Crystal & Case & Method & Remark & Result \\
\hline
gas-phase reaction GeBr4 + HF → GeFBr3 + HBr & - & transition-state theory on r2SCAN-D4//PBE0-D3(BJ) & not checked against measurements; the barrier from the reactants' complex may be much higher & base-10 logarithm of the per-molecule reaction rate in s⁻¹ at 200 °C and p(co-reactant) = 100 Pa -7.8; base-10 logarithm of the per-molecule reaction rate in s⁻¹ at 300 °C and p(co-reactant) = 100 Pa -5.8; base-10 logarithm of the per-molecule reaction rate in s⁻¹ at 400 °C and p(co-reactant) = 100 Pa -4.4 \\
gas-phase reaction Ru(MeCp)(dmpd) + NH3 → Ru(dmpd)(NH2) + MeCpH & dmpd: 2,4-dimethylpentadienyl & transition-state theory on ωB97M(2)//PBE0-D3(BJ) & not checked against measurements; the saddle lies below the separated products; the barrier from the reactants' complex may be much higher & base-10 logarithm of the per-molecule reaction rate in s⁻¹ at 200 °C and p(co-reactant) = 100 Pa -20.9; base-10 logarithm of the per-molecule reaction rate in s⁻¹ at 300 °C and p(co-reactant) = 100 Pa -17.0; base-10 logarithm of the per-molecule reaction rate in s⁻¹ at 400 °C and p(co-reactant) = 100 Pa -14.2 \\
gas-phase reaction Ir(EtCp)(CO)2 + H2 → IrH(CO)2 + EtCpH & - & transition-state theory on PBE0-D3(BJ) & not checked against measurements; the saddle lies below the separated products; oxidative addition wasn't searched & base-10 logarithm of the per-molecule reaction rate in s⁻¹ at 200 °C and p(co-reactant) = 100 Pa -12.2; base-10 logarithm of the per-molecule reaction rate in s⁻¹ at 300 °C and p(co-reactant) = 100 Pa -9.4; base-10 logarithm of the per-molecule reaction rate in s⁻¹ at 400 °C and p(co-reactant) = 100 Pa -7.4 \\
gas-phase reaction Si2Cl6 + HF → SiFCl3 + SiHCl3 & - & transition-state theory on ωB97M(2)//PBE0-D3(BJ) & not checked against measurements; the barrier from the reactants' complex may be much higher & base-10 logarithm of the per-molecule reaction rate in s⁻¹ at 200 °C and p(co-reactant) = 100 Pa -17.0; base-10 logarithm of the per-molecule reaction rate in s⁻¹ at 300 °C and p(co-reactant) = 100 Pa -13.5; base-10 logarithm of the per-molecule reaction rate in s⁻¹ at 400 °C and p(co-reactant) = 100 Pa -11.0 \\
gas-phase reaction MgCp2 + HF → MgCpF + CpH & - & transition-state theory on r2SCAN-D4//PBE0-D3(BJ) & not checked against measurements; the saddle lies below the separated products; the reactants first form a complex; the barrier from the reactants' complex may be much higher & base-10 logarithm of the per-molecule reaction rate in s⁻¹ at 400 °C and p(co-reactant) = 100 Pa 6.6 \\
the gas-phase reaction In(OtBu)3 + NH3 → In(NH2)(OtBu)2 + tBuOH & - & transition-state theory on ωB97M(2)//PBE0-D3(BJ) & not checked against measurements; the saddle lies below the separated products; the reactants first form a complex; the barrier from the reactants' complex may be much higher & base-10 logarithm of the per-molecule reaction rate in s⁻¹ at 200 °C and p(co-reactant) = 100 Pa 5.9; base-10 logarithm of the per-molecule reaction rate in s⁻¹ at 300 °C and p(co-reactant) = 100 Pa 5.3; base-10 logarithm of the per-molecule reaction rate in s⁻¹ at 400 °C and p(co-reactant) = 100 Pa 4.9 \\
gas-phase reaction TaMe5 + H2S → TaMe4(SH) + CH4 & - & transition-state theory on PBE0-D3(BJ) & not checked against measurements; the barrier from the reactants' complex may be much higher & base-10 logarithm of the per-molecule reaction rate in s⁻¹ at 200 °C and p(co-reactant) = 100 Pa -0.2; base-10 logarithm of the per-molecule reaction rate in s⁻¹ at 300 °C and p(co-reactant) = 100 Pa 0.2; base-10 logarithm of the per-molecule reaction rate in s⁻¹ at 400 °C and p(co-reactant) = 100 Pa 0.5 \\
the gas-phase reaction RuCp2 + NH3 → RuCp(NH2) + CpH & - & transition-state theory on ωB97M(2)//PBE0-D3(BJ) & not checked against measurements; the saddle lies below the separated products; the barrier from the reactants' complex may be much higher & base-10 logarithm of the per-molecule reaction rate in s⁻¹ at 200 °C and p(co-reactant) = 100 Pa -25.7; base-10 logarithm of the per-molecule reaction rate in s⁻¹ at 300 °C and p(co-reactant) = 100 Pa -19.4; base-10 logarithm of the per-molecule reaction rate in s⁻¹ at 400 °C and p(co-reactant) = 100 Pa -15.3 \\
gas-phase reaction AuMe3(PMe3) + NH3 → AuMe2(NH2)(PMe3) + CH4 & - & transition-state theory on CCSD(T)//PBE0-D3(BJ) & not checked against measurements; the barrier from the reactants' complex may be much higher & base-10 logarithm of the per-molecule reaction rate in s⁻¹ at 200 °C and p(co-reactant) = 100 Pa -17.1; base-10 logarithm of the per-molecule reaction rate in s⁻¹ at 300 °C and p(co-reactant) = 100 Pa -13.6; base-10 logarithm of the per-molecule reaction rate in s⁻¹ at 400 °C and p(co-reactant) = 100 Pa -11.2 \\
gas-phase reaction Ti(NMe2)4 + NH3 → Ti(NH2)(NMe2)3 + HNMe2 & - & transition-state theory on CCSD(T)//PBE0-D3(BJ) & not checked against measurements; the barrier from the reactants' complex may be much higher & base-10 logarithm of the per-molecule reaction rate in s⁻¹ at 200 °C and p(co-reactant) = 100 Pa -3.5; base-10 logarithm of the per-molecule reaction rate in s⁻¹ at 300 °C and p(co-reactant) = 100 Pa -2.4; base-10 logarithm of the per-molecule reaction rate in s⁻¹ at 400 °C and p(co-reactant) = 100 Pa -1.6 \\
gas-phase reaction SiMe2(NMe2)2 + NH3 → SiMe(NH2)(NMe2)2 + CH4 & - & transition-state theory on ωB97M(2)//PBE0-D3(BJ) & not checked against measurements; the barrier from the reactants' complex may be much higher & base-10 logarithm of the per-molecule reaction rate in s⁻¹ at 200 °C and p(co-reactant) = 100 Pa -22.9; base-10 logarithm of the per-molecule reaction rate in s⁻¹ at 300 °C and p(co-reactant) = 100 Pa -18.5; base-10 logarithm of the per-molecule reaction rate in s⁻¹ at 400 °C and p(co-reactant) = 100 Pa -15.4 \\
gas-phase reaction NiI2 + NH3 → NiI(NH2) + HI & - & transition-state theory on ωB97M-V//PBE0-D3(BJ) & not checked against measurements; the saddle lies below the separated products; the barrier from the reactants' complex may be much higher & base-10 logarithm of the per-molecule reaction rate in s⁻¹ at 200 °C and p(co-reactant) = 100 Pa -5.4; base-10 logarithm of the per-molecule reaction rate in s⁻¹ at 300 °C and p(co-reactant) = 100 Pa -3.7; base-10 logarithm of the per-molecule reaction rate in s⁻¹ at 400 °C and p(co-reactant) = 100 Pa -2.4 \\
gas-phase reaction SiHMe3 + HF → SiMe3F + H2 & - & transition-state theory on CCSD(T)//PBE0-D3(BJ) & not checked against measurements; the barrier from the reactants' complex may be much higher & base-10 logarithm of the per-molecule reaction rate in s⁻¹ at 200 °C and p(co-reactant) = 100 Pa -10.9; base-10 logarithm of the per-molecule reaction rate in s⁻¹ at 300 °C and p(co-reactant) = 100 Pa -8.5; base-10 logarithm of the per-molecule reaction rate in s⁻¹ at 400 °C and p(co-reactant) = 100 Pa -6.7 \\
gas-phase reaction BiCl3 + H2O → BiCl2(OH) + HCl & - & transition-state theory on r2SCAN-D4//PBE0-D3(BJ) & not checked against measurements; the saddle lies below the separated products; the barrier from the reactants' complex may be much higher & base-10 logarithm of the per-molecule reaction rate in s⁻¹ at 200 °C and p(co-reactant) = 100 Pa 0.1; base-10 logarithm of the per-molecule reaction rate in s⁻¹ at 300 °C and p(co-reactant) = 100 Pa 0.6; base-10 logarithm of the per-molecule reaction rate in s⁻¹ at 400 °C and p(co-reactant) = 100 Pa 1.0 \\
gas-phase reaction MoH6 + NH3 → MoH5(NH2) + H2 & - & transition-state theory on ωB97M-V//PBE0-D3(BJ) & not checked against measurements; the reactants first form a complex; the barrier from the reactants' complex may be much higher & base-10 logarithm of the per-molecule reaction rate in s⁻¹ at 200 °C and p(co-reactant) = 100 Pa 5.0; base-10 logarithm of the per-molecule reaction rate in s⁻¹ at 300 °C and p(co-reactant) = 100 Pa 4.8; base-10 logarithm of the per-molecule reaction rate in s⁻¹ at 400 °C and p(co-reactant) = 100 Pa 4.7 \\
gas-phase reaction HfCl4 + HF → HfFCl3 + HCl & - & transition-state theory on CCSD(T)//PBE0-D3(BJ) & not checked against measurements; the reactants first form a complex; the barrier from the reactants' complex may be much higher & base-10 logarithm of the per-molecule reaction rate in s⁻¹ at 200 °C and p(co-reactant) = 100 Pa 2.7; base-10 logarithm of the per-molecule reaction rate in s⁻¹ at 300 °C and p(co-reactant) = 100 Pa 2.9; base-10 logarithm of the per-molecule reaction rate in s⁻¹ at 400 °C and p(co-reactant) = 100 Pa 3.0 \\
the gas-phase reaction InEt3 + H2O → InEt2(OH) + C2H6 & - & transition-state theory on ωB97M-V//PBE0-D3(BJ) & not checked against measurements; the barrier from the reactants' complex may be much higher & base-10 logarithm of the per-molecule reaction rate in s⁻¹ at 200 °C and p(co-reactant) = 100 Pa -1.7; base-10 logarithm of the per-molecule reaction rate in s⁻¹ at 300 °C and p(co-reactant) = 100 Pa -1.0; base-10 logarithm of the per-molecule reaction rate in s⁻¹ at 400 °C and p(co-reactant) = 100 Pa -0.5 \\
gas-phase reaction BiCl3 + HF → BiFCl2 + HCl & - & transition-state theory on PBE0-D3(BJ) & not checked against measurements; the saddle lies below the separated products; the barrier from the reactants' complex may be much higher & base-10 logarithm of the per-molecule reaction rate in s⁻¹ at 200 °C and p(co-reactant) = 100 Pa -0.7; base-10 logarithm of the per-molecule reaction rate in s⁻¹ at 300 °C and p(co-reactant) = 100 Pa 0.0; base-10 logarithm of the per-molecule reaction rate in s⁻¹ at 400 °C and p(co-reactant) = 100 Pa 0.4 \\
gas-phase reaction BiEt3 + NH3 → BiEt2(NH2) + C2H6 & - & transition-state theory on PBE0-D3(BJ) & not checked against measurements; the barrier from the reactants' complex may be much higher & base-10 logarithm of the per-molecule reaction rate in s⁻¹ at 200 °C and p(co-reactant) = 100 Pa -16.4; base-10 logarithm of the per-molecule reaction rate in s⁻¹ at 300 °C and p(co-reactant) = 100 Pa -13.0; base-10 logarithm of the per-molecule reaction rate in s⁻¹ at 400 °C and p(co-reactant) = 100 Pa -10.6 \\
gas-phase reaction Hf(NMe2)4 + H2S → Hf(NMe2)3(SH) + HNMe2 & - & transition-state theory on ωB97M(2)//PBE0-D3(BJ) & not checked against measurements; the reactants first form a complex; the barrier from the reactants' complex may be much higher & base-10 logarithm of the per-molecule reaction rate in s⁻¹ at 200 °C and p(co-reactant) = 100 Pa 1.7; base-10 logarithm of the per-molecule reaction rate in s⁻¹ at 300 °C and p(co-reactant) = 100 Pa 1.8; base-10 logarithm of the per-molecule reaction rate in s⁻¹ at 400 °C and p(co-reactant) = 100 Pa 1.9 \\
gas-phase reaction W(NtBu)2(NMe2)2 + H2 → W(NtBu)2H(NMe2) + HNMe2 & - & transition-state theory on PBE0-D3(BJ) & not checked against measurements & base-10 logarithm of the per-molecule reaction rate in s⁻¹ at 200 °C and p(co-reactant) = 100 Pa -9.6; base-10 logarithm of the per-molecule reaction rate in s⁻¹ at 300 °C and p(co-reactant) = 100 Pa -7.3; base-10 logarithm of the per-molecule reaction rate in s⁻¹ at 400 °C and p(co-reactant) = 100 Pa -5.7 \\
gas-phase reaction WOF4 + H2 → W(O)HF3 + HF & - & transition-state theory on CCSD(T)//PBE0-D3(BJ) & not checked against measurements & base-10 logarithm of the per-molecule reaction rate in s⁻¹ at 200 °C and p(co-reactant) = 100 Pa -14.0; base-10 logarithm of the per-molecule reaction rate in s⁻¹ at 300 °C and p(co-reactant) = 100 Pa -10.8; base-10 logarithm of the per-molecule reaction rate in s⁻¹ at 400 °C and p(co-reactant) = 100 Pa -8.6 \\
gas-phase reaction Mo(iPr-amd)3 + NH3 → Mo(NH2)(iPr-amd)2 + HiPr-amd & iPr-amd: N,N'-diisopropylacetamidinato & transition-state theory on ωB97M-V//PBE0-D3(BJ) & not checked against measurements; the saddle lies below the separated products; a ground state's spin is unsure; the barrier from the reactants' complex may be much higher & base-10 logarithm of the per-molecule reaction rate in s⁻¹ at 200 °C and p(co-reactant) = 100 Pa -3.1; base-10 logarithm of the per-molecule reaction rate in s⁻¹ at 300 °C and p(co-reactant) = 100 Pa -0.7; base-10 logarithm of the per-molecule reaction rate in s⁻¹ at 400 °C and p(co-reactant) = 100 Pa -0.3 \\
gas-phase reaction Mg(NEt2)2 + NH3 → Mg(NH2)(NEt2) + HNEt2 & - & transition-state theory on ωB97M(2)//PBE0-D3(BJ) & not checked against measurements; the saddle lies below the separated products; the reactants first form a complex; the barrier from the reactants' complex may be much higher & base-10 logarithm of the per-molecule reaction rate in s⁻¹ at 200 °C and p(co-reactant) = 100 Pa 6.4; base-10 logarithm of the per-molecule reaction rate in s⁻¹ at 300 °C and p(co-reactant) = 100 Pa 5.7; base-10 logarithm of the per-molecule reaction rate in s⁻¹ at 400 °C and p(co-reactant) = 100 Pa 5.2 \\